Calculated properties

According to LDA + Kubo-Greenwood on PBEsol geometries, randomly placed Ag atoms on Ti sites in TiSi2 [Fddd] (11.9 per 100 lattice sites, or 36% of the Ti sites, atoms at rest, averaged over directions) has a residual resistivity ρ0 of 166 μΩ·cm and a residual resistivity per unit defect concentration of 14 μΩ cm per % of sites.
According to r2SCAN + Kubo-Greenwood on PBEsol geometries, Cl randomly substituted for Al in CuAl2 intermetallic [I4/mcm, tetragonal] (concentration 18% on the aluminum sublattice, 11.9 per 100 sites overall, frozen ions, orientationally averaged) (remark: the lattice partly rebuilt itself on relaxing; a cell changed shape, which a film might not allow) has a residual resistivity ρ0 of 123 μΩ·cm and a residual resistivity per unit defect concentration of 10 μΩ cm per % of sites.
At the LDA + Kubo-Greenwood on PBEsol geometries level, randomly placed Sb atoms on Al sites in Al3Sc [Pm-3m] (2.9 per 100 lattice sites, or 4% of the Al sites, atoms at rest, averaged over directions) (remark: the extrapolation to zero broadening is over 20% unsure) shows a residual resistivity ρ0 of 9.1 μΩ·cm and a residual resistivity per unit defect concentration of 3.2 μΩ cm per % of sites.
According to r2SCAN + Kubo-Greenwood on PBEsol geometries, the amorphous phase of Co₂₀Si₈₀ (melt-quenched, ferromagnetic initial moments, static lattice, two-current model) (remark: the same calculation in PBEsol missed its lab check on glasses; spin mixing could raise it; such Si-rich glasses come out far too low; not fully relaxed; this functional tends to overestimate metals' moments; a learned potential made the glass) has a residual resistivity ρ0 of 227 μΩ·cm.
According to LDA + Kubo-Greenwood on PBEsol geometries, the amorphous phase of W₄₈N₁₂O₄₀ (static configuration from a melt quench) (remark: the same calculation in r2SCAN missed its lab check on glasses; the true value may be far higher, owing to localization; a learned potential made the glass) has a residual resistivity ρ0 of 404 μΩ·cm.
At the PBEsol + Kubo-Greenwood level, randomly distributed Ta_Hf substitutional defects in HfN [Fm-3m, #225] (Hf-site fraction 24%, overall site fraction 12.0/100, no phonons, direction-averaged) shows a residual resistivity ρ0 of 21.0 μΩ·cm and a residual resistivity per unit defect concentration of 1.7 μΩ cm per % of sites.
At the PBEsol + Kubo-Greenwood level, randomly distributed Re_Al substitutional defects in Al [Fm-3m, #225] (concentration of 12.0 per 100 host sites, no thermal vibrations, isotropic average) shows a residual resistivity ρ0 of 92.6 μΩ·cm and a residual resistivity per unit defect concentration of 7.7 μΩ cm per % of sites.
At the LDA + Kubo-Greenwood on PBEsol geometries level, the amorphous phase of Ni₇₂Al₁₈O₁₀ (melt-quenched, ferromagnetic initial moments, static lattice, two-current model) (remark: the same calculation in PBEsol missed its lab check on glasses; spin mixing could raise it; its elements have begun to separate, so it may depend on the cell's size; a learned potential made the glass) shows a residual resistivity ρ0 of 110 μΩ·cm.